Ba3LaScS6 (R-3c), n-type carriers | r2SCAN + spin-orbit coupling | max. power factor/τ (T = 300 K) 20 ×10¹⁰ W/(m K² s) | max. power factor/τ (T = 600 K) 25 ×10¹⁰ W/(m K² s) | max. power factor/τ (T = 900 K) 24 ×10¹⁰ W/(m K² s)
Ag2In2TeS3 (C2), positive charge carriers (holes) | r2SCAN + spin-orbit coupling (remark: The undoped crystal's own electrons and holes change the coefficient by 10 μV/K or more up to 10¹⁹ per cm³ at 900 K, and the second set's often at heavier doping and lower temperature too. Those values hang on the gap, and on giving electrons and holes the same relaxation time. r2SCAN usually makes a gap too narrow. HSE06 gives these bands a gap of 1.29 eV) | max. power factor/τ (T = 300 K) 11 ×10¹⁰ W/(m K² s) | max. power factor/τ (T = 600 K) 25 ×10¹⁰ W/(m K² s) | max. power factor/τ (T = 900 K) 34 ×10¹⁰ W/(m K² s)
La5YN6 (C2/m), positive charge carriers (holes) | r2SCAN + spin-orbit coupling (remark: The undoped crystal's own electrons and holes change the coefficient by 10 μV/K or more up to 10¹⁸ per cm³ at 300 K, up to 10²⁰ at 600 K and up to 10²⁰ at 900 K, and the second set's often at heavier doping and lower temperature too. Those values, of which some even have their sign reversed, hang on the gap, and on giving electrons and holes the same relaxation time. r2SCAN usually makes a gap too narrow. HSE06 gives these bands a gap of 0.74 eV) | maximum PF/τ at 300 K with a Seebeck coefficient of at least 100 μV/K in magnitude 23 ×10¹⁰ W/(m K² s)
CdI2-type NiO2, positive charge carriers (holes) | HSE06 + spin-orbit coupling | max. power factor/τ (T = 300 K) 29 ×10¹⁰ W/(m K² s) | max. power factor/τ (T = 600 K) 56 ×10¹⁰ W/(m K² s) | max. power factor/τ (T = 900 K) 76 ×10¹⁰ W/(m K² s)